DFT results

| Crystal | System | Method | Remark | Result |
|---|---|---|---|---|
| bare W(211) | recoil ejection of W from the surface, kick along the outward normal to the W atom, which has 8 W-W bonds to the surface and is outermost, 0.98 nm² cell at 0 K | DFT-r2SCAN | this method missed its lab check on differences between elements' cohesive energies; the free atom's calculated spin isn't the real one's | frozen-atom removal energy (to take neutral W far away with every atom frozen) 9.61 eV |
| initially clean Si(100)-p(2×2) (asymmetric dimers) with 10.2 Cl/nm² added | recoil ejection of Cl from the surface, topmost Cl, bonded to 1 surface Si atom, initial velocity along the outward normal, 1.18 nm² supercell, T = 0 K | HSE06 on r2SCAN geometries | the same calculation in r2SCAN missed its lab check on differences between elements' cohesive energies | frozen-atom removal energy (to take neutral Cl far away with every atom frozen) 4.30 eV |
| reconstructed clean m-HfO2(001) surface, subsequently with O exchanged for 2 Br (2.8 per nm²) | recoil ejection of HfBr from the surface, outward normal kick, whole HfBr moiety, anchored by 3 Hf-O and 1 Hf-Br bonds, Hf 2.47 Å below the highest atom, 1.06 nm² cell, 0 K | HSE06 on r2SCAN geometries | not checked against measurements | frozen-atom removal energy (to take neutral HfBr far away with every atom frozen) 17.74 eV |
| rearranged form of amorphous InGaZnO4 with OH, then modified (OH replaced by F: 6.9 per nm²) | recoil ejection of GaF from the surface, kick along the outward normal to the group GaF as a whole with ligands that it shared with its neighbours, which has 3 Ga-O, 1 Ga-F and 1 F-In bonds to the surface and whose Ga lies 1.70 Å below the highest atom, 1.16 nm² cell at 0 K | RPBE on r2SCAN geometries | not checked against measurements; a learned potential made the glass | frozen-atom removal energy (to take neutral GaF far away with every atom frozen) 7.24 eV |
| initially bare Al(111), then modified (added Cl: 3.6 per nm²) | recoil ejection of Cl from the surface, kick along the outward normal to the Cl atom, which has 1 Cl-Al bond to the surface and is outermost, 0.83 nm² cell at 0 K | DFT-r2SCAN | this method missed its lab check on differences between elements' cohesive energies | frozen-atom removal energy (to take neutral Cl far away with every atom frozen) 4.58 eV |
| α-quartz SiO2(10-10) with 7.6 vicinal silanols per nm² | recoil ejection of O from the surface, O recoil perpendicular to and away from the surface, site 1.12 Å below the outermost atom, 2 O–Si surface bonds, cell area 1.31 nm², 0 K | HSE06 on r2SCAN geometries | not checked against measurements | frozen-atom removal energy (to take neutral O far away with every atom frozen) 9.25 eV |
| (001)-oriented fluorinated monoclinic ZrO2 with 7.5 bridging F per nm² | recoil ejection of ZrF2 from the surface, ZrF2 incl. shared ligands, outward surface-normal kick, 4 Zr-O, 2 F-Zr surface bonds, Zr 1.14 Å below the top atom, 1.07 nm² cell, 0 K | HSE06 on r2SCAN geometries | not checked against measurements | frozen-atom removal energy (to take neutral ZrF2 far away with every atom frozen) 16.78 eV |